Simulation summary

LC-ωPBE-D3(BJ)/SMD//B3LYP-D4 gives the aqueous reaction NH3 + Sn(OH)3(OSn(OH)3) → Sn(OH)3(NH2) + Sn(OH)4 (undissociated molecules at 1 mol/L in pure water, no explicit solvent) (remark: checked against only a few measurements) a Gibbs energy of reaction at 25 °C of 8.0 kJ/mol. HSE06-D3(BJ)//r2SCAN+rVV10 with a CCSD(T) cluster correction predicts that the etch step (*Si)3Si(OH) + HBr(g) → (*Si)3SiBr + H2O(g) (HBr replacing OH) on fully OH-capped Si(111) (1:1 ratio of OH to top-layer Si) (1.15 nm² slab model) (remark: r2SCAN+rVV10 missed its lab check on barriers; a higher saddle may lie on the way; the saddle covers only a later part of the step; the saddle covers only part of the step) has a reverse barrier (from the adsorbed products) of 0.62 eV. a mean-field microkinetic model on optB88-vdW//rev-vdW-DF2 (worse than guessing on published processes) predicts that Ir growth on Ir(111) by thermal ALD, half-cycle A: Ir(acac)(CO)2, half-cycle B: HCHO (doses: 10 Pa for 2 s then 100 Pa for 10 s, with 5 s purges, acac: acetylacetonate) (remark: this model missed its lab check; the model has no sink for the precursor's carbon, so any that stays limits growth; no growth of Ir, with solid C favoured; that may be false, as this functional puts deposition too far uphill; not yet steady) has a net Ir growth per cycle (200 °C) of 0.040 atoms/nm². r2SCAN+rVV10 gives HfO2:Al (Pca2₁, 12.5% cation-site substitution, 3.12% of O sites vacant for charge balance) ((111) thin film under 0% biaxial strain, one quasirandom Hf28Al4O62 supercell) (remark: not checked against measurements; a more distorted form of the stress-free polar phase is lower) a lattice constant a of 5.246 Å, a lattice constant b of 4.965 Å and a lattice constant c of 5.020 Å.